Computed values

Compound & Case & Functional & Remark & Result \\
\hline
non-crystalline SiO$_2$ with 4.1 surface OH groups per square nanometer & pentakis(dimethylamido)tantalum adsorbed on a full inhibitor layer of bis(dimethylamino)dimethylsilane (bound by SiMe2(NMe2)2 + H* → SiC4H12N* + C2H7N; 2.1 per nm²), in-plane cell area 1.45 nm² & HSE06-D3(BJ)//r²SCAN+rVV10 & not checked against measurements; one patch of a glass that a learned potential made; the slab has a lower form & adsorption energy for molecular (undissociated) adsorption, negative if favorable -0.88 eV \\
a-InGaZnO$_4$ model prepared by cooling at 270 K/ps & In atom (with a share of the trapped electrons; neighbours O at 2.12, 2.14 and 2.18 Å; nearest metal In at 2.90 Å; 3.11 Å from the defect) at interstitial H (charge -1; as a hydroxyl; nearest metals Ga at 2.5 Å, Ga at 2.6 Å, Zn at 2.6 Å, In at 2.7 Å and Ga at 2.8 Å) & DFT-r2SCAN & such values missed their lab check, which had only other elements; a learned potential made the glass; it may ionize in a larger cell; metals trap two of the electrons, and in HSE06 such forms are almost never as stable as charge +1; includes a lasting rearrangement of the glass & ¹¹⁵In quadrupolar coupling constant C_Q -271 MHz; quadrupolar asymmetry 0.16 \\